Within r2SCAN meta-GGA, an O atom (bonded to 1 In, 1 Ga and 1 Zn; 3.43 Å from the defect) at an O vacancy (charge +2; the missing O was bonded to 1 In, 1 Ga and 1 Zn; nearest metals Zn at 1.8 Å, In at 2.3 Å, Ga at 2.5 Å, Ga at 3.5 Å and In at 4.0 Å) in InGaZnO4 (amorphous, low density, 5.24 g/cm³) (remark: not checked against measurements; a learned potential made the glass; includes a lasting rearrangement of the glass; without the cell's charged background, about 0.2 eV higher per unit of positive charge; with the core hole its sign may differ) is found to have an initial-state O 1s binding energy relative to the average for oxygen in the defect-free film of 0.36 eV and an O 1s binding energy shift in the initial-state approximation, relative to the same atom without the defect of 0.63 eV.

Within r2SCAN meta-GGA, an O atom (bonded to 3 In and 1 Zn; 3.94 Å from the defect) at interstitial H (charge +1; as a hydroxyl; nearest metals Zn at 2.3 Å, Zn at 2.5 Å, Zn at 2.5 Å, Zn at 2.5 Å and In at 2.6 Å) in amorphous ternary oxide containing indium and zinc in a mole ratio of 1 to 3 (remark: not checked against measurements; a learned potential made the glass; without the cell's charged background, about 0.2 eV higher per unit of positive charge; with the core hole its sign may differ) is found to have an initial-state O 1s binding energy relative to the average for oxygen in the defect-free film of -0.17 eV and an O 1s binding energy shift in the initial-state approximation, relative to the same atom without the defect of 0.20 eV.

An O atom (bonded to 3 In and 1 Zn; 3.98 Å from the defect) (the higher in shift of 2 such) at interstitial H (charge +1; as a hydroxyl; nearest metals In at 2.6 Å, In at 2.7 Å, In at 2.7 Å, In at 2.8 Å and In at 2.8 Å) in amorphous ternary oxide containing indium and zinc in a mole ratio of 5 to 1 was studied in r2SCAN meta-GGA (remark: not checked against measurements; a learned potential made the glass; without the cell's charged background, about 0.2 eV higher per unit of positive charge; with the core hole its sign may differ), where its initial-state O 1s binding energy relative to the average for oxygen in the defect-free film equals 0.61 eV and its O 1s binding energy shift in the initial-state approximation, relative to the same atom without the defect equals 0.02 eV.

Within r2SCAN meta-GGA, an O atom (bonded to 2 Ga and 1 Zn; 2.63 Å from the defect) at an O vacancy holding one H (charge -1; as H on metal; the missing O was bonded to 1 Ga and 3 Zn; nearest metals Zn at 1.5 Å, Ga at 1.7 Å, Zn at 2.0 Å, Zn at 2.3 Å and Ga at 3.5 Å) in amorphous mixed oxide of indium, gallium and zinc in the atomic proportions 1:3:6 (remark: not checked against measurements; a learned potential made the glass; metals trap two of the electrons, and in HSE06 such forms are almost never as stable as charge +1; without the cell's charged background, about 0.2 eV higher per unit of positive charge; with the core hole its sign may differ) is found to have an initial-state O 1s binding energy relative to the average for oxygen in the defect-free film of 0.16 eV and an O 1s binding energy shift in the initial-state approximation, relative to the same atom without the defect of -0.14 eV.

An O atom (bonded to 3 In and 1 Zn; to 4 In and 1 Zn without the defect; 3.22 Å from the defect) at an O vacancy holding two H (charge 0; as two H on metals; the missing O was bonded to 2 In, 1 Ga and 1 Zn; nearest metals Zn at 1.7 Å, Ga at 2.0 Å, In at 2.8 Å, In at 2.8 Å and In at 3.2 Å) in amorphous mixed oxide of indium, gallium and zinc in the atomic proportions 3:2:1 was studied in r2SCAN meta-GGA (remark: not checked against measurements; a learned potential made the glass; includes a lasting rearrangement of the glass; with the core hole its sign may differ), where its initial-state O 1s binding energy relative to the average for oxygen in the defect-free film equals -0.12 eV and its O 1s binding energy shift in the initial-state approximation, relative to the same atom without the defect equals -0.30 eV.

An O atom (bonded to 1 In and 2 Ga; 3.37 Å from the defect) at an O vacancy (charge 0; the missing O was bonded to 1 In and 2 Ga; nearest metals Ga at 1.6 Å, Ga at 2.1 Å, In at 2.2 Å, Ga at 3.0 Å and Ga at 3.3 Å) in amorphous ternary oxide containing indium and gallium in a mole ratio of 1 to 5 was studied in r2SCAN meta-GGA (remark: not checked against measurements; a learned potential made the glass; with the core hole its sign may differ), where its initial-state O 1s binding energy relative to the average for oxygen in the defect-free film equals 0.28 eV and its O 1s binding energy shift in the initial-state approximation, relative to the same atom without the defect equals -0.03 eV.

An O atom (bonded to 3 In and 1 Zn; 3.56 Å from the defect) at an O vacancy with one H 2.0 Å away (charge -1; as H on metal; the missing O was bonded to 3 In and 1 Zn; the metals nearest to the vacant site are Zn at 1.5 Å, In at 2.0 Å, In at 2.3 Å, In at 2.8 Å and In at 3.0 Å) in amorphous ternary oxide containing indium and zinc in a mole ratio of 1 to 1 was studied in r2SCAN meta-GGA (remark: not checked against measurements; a learned potential made the glass; it may ionize in a larger cell; metals trap two of the electrons, and in HSE06 such forms are almost never as stable as charge +1; without the cell's charged background, about 0.2 eV higher per unit of positive charge; with the core hole its sign may differ), where its initial-state O 1s binding energy relative to the average for oxygen in the defect-free film equals 0.07 eV and its O 1s binding energy shift in the initial-state approximation, relative to the same atom without the defect equals -0.26 eV.

Within r2SCAN meta-GGA, an O atom (bonded to 1 In and 2 Ga; 2.51 Å from the defect) at an O vacancy holding two H (charge +2; as one H on metal and a hydroxyl; the missing O was bonded to 2 Ga and 1 Zn; nearest metals Ga at 1.8 Å, Ga at 1.9 Å, Zn at 2.6 Å, Ga at 2.9 Å and Ga at 3.7 Å) in amorphous mixed oxide of indium, gallium and zinc in the atomic proportions 1:4:1 (remark: not checked against measurements; a learned potential made the glass; without the cell's charged background, about 0.2 eV higher per unit of positive charge; with the core hole its sign may differ) is found to have an initial-state O 1s binding energy relative to the average for oxygen in the defect-free film of 0.42 eV and an O 1s binding energy shift in the initial-state approximation, relative to the same atom without the defect of 0.53 eV.